When the complex formed by an interstitial H atom and substitutional Na on the Sr site in tetragonal SrTiO3 (space group I4/mcm, no. 140) (in the q = 0 charge state) is calculated with DFT (r2SCAN) (remark: such values missed their lab check, which had only other elements), the initial-state Ti 2p core-level binding-energy shift relative to the perfect crystal, averaged over 2 atoms 3.0 Å from the defect center is -0.08 eV and the Sr 3d XPS binding energy shift from the pristine host (initial-state approximation, one atom 3.5 Å away from the defect center) is 0.06 eV.